First-principles data

crystal & system & theory & remark & shortest C_ads–W_surf bond distance [angstrom] \\
\hline
CF2 adsorbed on bare W(110) & coverage 0.88 per nm², intact & rev-vdW-DF2 & at best metastable, as a reacted form is lower in r2SCAN+rVV10 & 2.05 \\